At the r²SCAN+D3(BJ) level, HfZrSe10 (Amm2) shows a ρ of 5.616 g cm⁻³, a mean nearest-neighbour (NN) spacing of 2.540 Å, an a of 12.34 Å, a cell parameter along the b axis of 3.692 Å, a c lattice constant of 13.76 Å and an average nearest-neighbor distance around Zr (CN = 8) of 2.739 Å. At the optB88-vdW level, Hf substituting for Ca in Ca2YPt9 (C2/m) (1 in 6) (remark: doubtful: it includes the strain energy of another functional's geometry) shows a substitution energy of 0.89 eV. According to DFT-r2SCAN, a neutral As vacancy (V_As) (next to 2 Ga and 2 In) in As3Ga5In3P5 (Pmm2, #25) (32-atom cell) has a mean outward NN displacement Δr around the defect of -0.183 Å and a maximum host-atom displacement Δr_max of 1.173 Å. At the PET-OMat-S (machine-learned potential) level, a neutral Co-on-Si antisite in YCo2Si2 (I4/mmm) (25-atom cell, from the pure elements) shows a ΔE_f of 2.22 eV. According to PET-OMAD-S (machine-learned potential), a neutral B interstitial defect (B_i) in Hf6N8Sc (Fm-3m, #225) (60-atom cell, from the pure elements) has a ΔE_f of 0.81 eV. At the DFT-PBEsol level, the Al2Cu3Pd4 (11-20) surface (P-3m1, #164) (8.4 Å film) (remark: doubtful) shows an electronic DOS in a window of about ±0.2 eV centered on the Fermi energy of 0.365 states/eV per atom. At the r²SCAN+SOC level, substitutional Lu on the Y site (Lu_Y) in CaIr4Y (F-43m, #216) (1 in 4) shows an electronic DOS in a window of about ±0.4 eV centered on the Fermi energy of 0.766 states/eV per atom. According to DFT-HSE06, a (001) film of KNaZnSe2 (about 8 Å thick (on the ordered crystal's own axes), with S for the outermost Se) has an ionisation energy of 5.22 eV. At the DFT (LDA) level, a neutral In-on-Sr antisite (In_Sr) in In3Mg5Sr2 (P-4m2, #115) (30-atom cell, from the pure elements) (remark: doubtful: it includes the strain energy of another functional's geometry) shows a ΔE_f of 1.68 eV. According to DFT-PBEsol, a neutral Ni-on-Mn antisite in Mn2Fe5Ni3 (P2/m) (40-atom cell, from the pure elements) (remark: doubtful) has a ΔE_f of -0.09 eV. According to DFT-HSE06, the Br6PbRbTl (11-20) surface (P312, #149) (3.8 Å film) has an ionisation energy of 7.22 eV. According to r²SCAN+SOC, the (001) surface of Sr4Au2N (I4/mmm) (15.7 Å film) has a workfunction of 2.54 eV.